First-principles data

According to r²SCAN+rVV10, trigonal ZrTe2 (zirconium ditelluride) (space group No. 164) has a second-order elastic constant C13 of 10.59 GPa, a second-order elastic constant C33 of 36.45 GPa, a second-order elastic constant C44 of 15.06 GPa and a polycrystalline Poisson's ratio ν (Hill average) of 0.200.

At the DFT (LDA) level, trigonal WSSe (space group No. 156) shows a formation energy from the elements of -0.86 eV/atom.